Computed values

Crystal, Symmetry, Functional, Remark, ΔEf [eV atom⁻¹]
GaAl2Sb3, P3m1, DFT (PBEsol), -, -0.1
Y6CAs2S3, C2/m, MACE-MPA-0 (machine-learned potential), -, -1.6
MnAu6Ag2, C2/m, r2SCAN+rVV10, doubtful: it includes the strain energy of another functional's geometry, -0.1
RhAu4, Immm, hybrid DFT (HSE06), doubtful: it includes the strain energy of another functional's geometry, 0.1
Ba6As3P, Cm, DFT (LDA), doubtful: it includes the strain energy of another functional's geometry, -1.2
TiMoS2Te2, P-6m2, rev-vdW-DF2, -, -0.8
Pb3SiSe, Imma, WC, doubtful: it includes the strain energy of another functional's geometry, 0.2
W5V3, Cmmm, AM05, doubtful: it includes the strain energy of another functional's geometry, -0.1